Computed values

With r2SCAN meta-GGA, we obtain for Ba2AgHg3Ga6 (P-6m2) (remark: doubtful) an alloy formation enthalpy from the P6/mmm parent compounds BaAg2Ga3 and BaHg2Ga3 of -4.194 meV per atom.